DFT results

* Pb₅SnTe₆ (C2/m), (010) face, 20.4 Å thick: BEEF-vdW electron affinity (EA) 4.2 eV
* KZnP (P-6m2), (11-20) surface, 8.1 Å film: HSE06 electron affinity (EA) 2.0 eV
* S₃Se₃TiZr₂ (Cm), sheet, layer count 2: rVV10 electron affinity (EA) 5.6 eV
* Pb3SnSe4 (P4/mmm), (110) surface, 9.1 Å film: HISS electron affinity (EA) 3.6 eV